HSEsol run on WO2 in R3m finished: theoretical smallest direct gap = 2.170 eV
r2SCAN run on MoCrN2 in P-3m1, same cell size and shape as NbMoN2 finished: density of states within about 0.2 eV of the Fermi level = 0.493 states/eV per atom, spin polarisation near the Fermi level = 10.75 %, largest spin moment on one atom = 2.756 μB
HSE06 run on zinc blende indium monoarsenide in F-43m, uniaxial strain ε = +0.75% along [111] finished: theoretical smallest direct gap = 0.352 eV; vs expt.: unstrained InAs (zincblende, F-43m): band gap = 0.36 eV (300 K, direct)
PBEsol run on W2Se3Te, sheet finished: theoretical smallest direct gap = 1.398 eV
PBEsol run on FePI in Pmn21 finished: hole mass (harmonic mean over directions) = 0.545 m_e, shear modulus (Hill average) = 71.21 GPa, Young's modulus (Hill average) = 174.1 GPa, Poisson's ratio (Hill average) = 0.222, longitudinal speed of sound in a polycrystal = 5.409 km/s
PBEsol run on Hf2SrBaO6 in P4/mmm, +1.6% biaxial strain in (110), no Poisson relaxation (remark: doubtful) finished: hole mass (harmonic mean over directions) = 1.321 m_e
GLLB-SC run on PbGe3Se4 in Pm, +3% biaxial strain in (001), no Poisson relaxation finished: hole mass (harmonic mean over directions) = 0.821 m_e
PBE run on In2PSb in P3m1 finished: formation energy = -0.11 eV per atom